Simulation summary

GGA-PBEsol run on B2 caesium auride, at 8 GPa finished: theoretical smallest direct gap = 0.349 eV
GGA-PBEsol run on BaSrHfSnO₆ (space group P4₂/mmc) finished: theoretical smallest direct gap = 3.413 eV
PW91 run on KMgAs (space group P4/nmm), -3% biaxial strain in the (100) plane finished: theoretical band gap = 1.24 eV
GGA-PBEsol run on ordered Hf₁.₅Zr₁.₅N₂ (space group Cm) finished: volume = 13.9 Å³ per atom
LDA run on barium yttrium tantalate (Ba₂YTaO₆) (space group P4/mmm) (remark: doubtful: it includes the strain energy of another functional's geometry) finished: formation energy = -3.54 eV per atom
GGA-PBE run on Hf₃Zn (space group Pmm2) finished: density of states within about 0.2 eV of the Fermi level = 0.863 states/eV per atom
MACE-MPA-0 (machine-learned potential) run on YAlN₂ (space group P4/mmm) finished: volume = 12.3 Å³ per atom
PBE0@PBE run on LaYAl₂O₆ (space group P4/mmm), at 20 GPa finished: theoretical band gap = 5.72 eV